Simulation summary

With r²SCAN, we obtain for an In atom (neighbours O at 2.10, 2.14, 2.21, 2.27, 2.33 and 2.45 Å; nearest metal In at 3.15 Å) in amorphous InGaZnO4 quenched at 270 K/ps (defect-free, melt-quenched sample 6) (remark: not checked against measurements; a learned potential made the glass) an initial-state indium 1s core-electron binding energy minus its mean value in the film without defects of 0.29 eV.
With r²SCAN, we obtain for an In atom (bonded to 6 O; 3.79 Å from the defect) at an O vacancy holding two H (charge 0; as two H on metals; the missing O was bonded to 4 In; nearest metals In at 2.0 Å, In at 2.2 Å, In at 2.3 Å, In at 2.6 Å and In at 3.7 Å) in In2O3 with an amorphous structure (remark: not checked against measurements; a learned potential made the glass; with the core hole its sign may differ) an initial-state indium 1s core-electron binding energy minus its mean value in the film without defects of 0.02 eV and an initial-state In 1s core-level binding energy shift relative to the same atom in the defect-free structure of 0.03 eV.
Calculations on an In atom (neighbours O at 2.07, 2.08, 2.11, 2.12 and 2.25 Å; nearest metal Zn at 3.04 Å) in amorphous In-Ga-Zn-O (In:Ga:Zn = 4:2:3) (defect-free, melt-quenched sample 4) with r²SCAN (remark: not checked against measurements; a learned potential made the glass) yield an initial-state indium 1s core-electron binding energy minus its mean value in the film without defects of -0.04 eV.
Calculations on an In atom (neighbours O at 2.05, 2.05, 2.08 and 2.08 Å; nearest metal In at 3.38 Å; 2.23 Å from the defect) at an O vacancy (charge +2; the missing O was bonded to 3 In and 1 Ga; nearest metals In at 2.2 Å, Ga at 2.3 Å, In at 2.3 Å, In at 2.8 Å and Ga at 3.1 Å) in non-crystalline In-Ga oxide of metal composition In:Ga = 3:1 with r²SCAN (remark: not checked against measurements; a learned potential made the glass; without the cell's charged background, about 0.2 eV higher per unit of positive charge; with the core hole its sign may differ) yield an initial-state indium 1s core-electron binding energy minus its mean value in the film without defects of 0.48 eV and an initial-state In 1s core-level binding energy shift relative to the same atom in the defect-free structure of 0.78 eV.
Calculations on an In atom (bonded to 5 O; 2.77 Å from the defect) at interstitial H (charge +1; as a hydroxyl; nearest metals Ga at 2.7 Å, In at 2.8 Å, In at 2.8 Å, In at 2.8 Å and Zn at 2.9 Å) in amorphous In-Ga-Zn-O (In:Ga:Zn = 3:1:2) with r²SCAN (remark: not checked against measurements; a learned potential made the glass; includes a lasting rearrangement of the glass; without the cell's charged background, about 0.2 eV higher per unit of positive charge; with the core hole its sign may differ) yield an initial-state indium 1s core-electron binding energy minus its mean value in the film without defects of 0.45 eV and an initial-state In 1s core-level binding energy shift relative to the same atom in the defect-free structure of 0.20 eV.
Calculations on an In atom (neighbours O at 2.07, 2.08, 2.12, 2.21, 2.29 and 2.41 Å; nearest metal In at 3.18 Å) in amorphous In-Ga-Zn-O (In:Ga:Zn = 2:1:1) (defect-free, melt-quenched sample 5) with r²SCAN (remark: not checked against measurements; a learned potential made the glass) yield an initial-state indium 1s core-electron binding energy minus its mean value in the film without defects of -0.24 eV.
Calculations on an In atom (bonded to 6 O; 3.87 Å from the defect) at an O vacancy (charge +2; the missing O was bonded to 2 In and 1 Zn; nearest metals In at 2.0 Å, In at 2.1 Å, Zn at 2.8 Å, Zn at 3.3 Å and Zn at 3.5 Å) in non-crystalline In-Zn oxide of metal composition In:Zn = 1:1 with r²SCAN (remark: not checked against measurements; a learned potential made the glass; without the cell's charged background, about 0.2 eV higher per unit of positive charge; with the core hole its sign may differ) yield an initial-state indium 1s core-electron binding energy minus its mean value in the film without defects of -0.27 eV and an initial-state In 1s core-level binding energy shift relative to the same atom in the defect-free structure of -0.06 eV.
With r²SCAN, we obtain for an In atom (bonded to 5 O; 3.00 Å from the defect) at interstitial H (charge -1; as a hydroxyl; nearest metals Zn at 2.7 Å, In at 2.8 Å, In at 2.8 Å, In at 2.8 Å and Zn at 2.9 Å) in amorphous In-Ga-Zn oxide (In:Ga:Zn = 5:1:3) (remark: not checked against measurements; a learned potential made the glass; it may ionize in a larger cell; metals trap two of the electrons, and in HSE06 such forms are almost never as stable as charge +1; includes a lasting rearrangement of the glass; without the cell's charged background, about 0.2 eV higher per unit of positive charge; with the core hole its sign may differ) an initial-state indium 1s core-electron binding energy minus its mean value in the film without defects of 0.12 eV and an initial-state In 1s core-level binding energy shift relative to the same atom in the defect-free structure of 0.23 eV.